Simulation summary

[PBE+D3(BJ)] β-gallium selenide, +2.4% biaxial strain in the (0001) plane: softest optical mode frequency at q = 0 (negative if unstable) = 14.95 cm-1
[PBE] tetragonal AuHf2InO6 [P4/mmm, no. 123]: calculated band gap Eg = 0.00 eV
[PET-OMat-S (machine-learned potential)] orthorhombic AsIn3PSb [Imm2, no. 44] (remark: without LO-TO splitting): highest Γ-point phonon frequency = 269 cm-1
[LDA] Al4P2AsSb [Cm], +3% uniaxial strain along [010]: hole eff. mass (directional harmonic avg.) = 0.231 m0